Calculated properties

* near-interface N_O in an a-Al₂O₃/a-InGa₃Zn₂O₈ stack, 2.5 Å into the amorphous InGa3Zn2O8 from interface 1, at a site bonded to 2 Ga + 2 Zn, Fermi level at the VBM of amorphous InGa3Zn2O8, against N2 molecules and O2 molecules: HISS (remark: one site in one model; includes a wider rearrangement of the stack; not converged with the cell's size; an unsure charge correction; not checked against measurements) formation energy (q = +5) -9.34 eV, formation energy (q = +4) -6.30 eV, formation energy (q = +3) -3.11 eV, formation energy (q = +2) -0.64 eV
* V_O–F complex near the a-Al₂O₃/a-SiO₂ interface, 2.6 Å into the amorphous Al2O3 from interface 1: hybrid DFT (HSE06) (remark: one site in one model) net spin moment, q = -1 0.00 μ_B, shortest bond length of the F atom, to Al, charge state -1 1.717 Å, net atomic charge on the F atom from IAO population analysis, charge state -1 -0.50 e